La2Se3 (C2/m, no. 12) | r2SCAN | mean distance between the lanthanum site and the 6 closest atoms: 3.028 Å